First-principles data

compound & space group & system & theory & result \\
\hline
Li₃AcBi₂ & P3̄m1 & - & DFT-PBEsol & a-axis lattice constant 4.749 Å; c-axis lattice parameter 7.689 Å; density 7.362 g/cm³; mean NN distance 2.952 Å \\
TaPd6Al & P4/mmm & -1% uniaxial strain along [001] & DFT (r2SCAN) & a-axis lattice constant 3.924 Å; c-axis lattice parameter 7.719 Å; density 11.82 g/cm³; mean NN distance 2.748 Å; minimum first-shell distance around Ta 2.745 Å; maximum first-shell bond length around tantalum 2.775 Å \\
LiSnNO & Pmmn & - & DFT-PBEsol & a-axis lattice constant 3.149 Å; lattice constant b 4.303 Å; c-axis lattice parameter 6.303 Å; density 6.054 g/cm³; mean NN distance 2.149 Å \\
RuPd₃Ge₄ & Pm & +1% (001) biaxial strain & DFT (r2SCAN) & a-axis lattice constant 5.861 Å; lattice constant b 3.380 Å; c-axis lattice parameter 6.404 Å; density 9.304 g/cm³; mean NN distance 2.485 Å; minimum first-shell distance around Ru 2.442 Å \\
AlGa₃AsSb₃ & P3m1 & -1% (0001) biaxial strain & DFT (r2SCAN) & a-axis lattice constant 4.212 Å; c-axis lattice parameter 14.10 Å; density 5.184 g/cm³; mean NN distance 2.570 Å; minimum first-shell distance around Sb 2.610 Å; maximum first-shell bond length around antimony 2.675 Å \\
Ti3ZrBi2P2 & P-6m2 & at 2.5 GPa & DFT (r2SCAN) & a-axis lattice constant 3.698 Å; c-axis lattice parameter 25.91 Å; density 7.735 g/cm³; mean NN distance 2.579 Å; minimum first-shell distance around Bi 2.888 Å; maximum first-shell bond length around bismuth 2.998 Å \\
Na₂Sc₂As₂O & I4/mmm & under uniaxial strain of +1.2% in the [001] direction & DFT (r2SCAN) & a-axis lattice constant 4.293 Å; c-axis lattice parameter 15.30 Å; density 3.553 g/cm³; mean NN distance 2.517 Å; minimum first-shell distance around Sc 2.147 Å; maximum first-shell bond length around scandium 2.147 Å \\
FeCoNi₂ & I4/mmm & -2.4% (001) biaxial strain & DFT (r2SCAN) & a-axis lattice constant 3.398 Å; c-axis lattice parameter 7.327 Å; density 9.116 g/cm³; mean NN distance 2.402 Å; minimum first-shell distance around Ni 2.402 Å; maximum first-shell bond length around nickel 2.498 Å \\